Computed values

Task: estimate the r2SCAN result for hafnium-site scandium (ScHf) in m-hafnium oxide (charge -1, atom: Hf with 7 O at 2.02 to 2.27 Å, 3.3 Å from the defect).
Answer: net Bader charge on Hf in the ground state 2.64 e and change in Hf Bader charge relative to the perfect crystal -0.01 e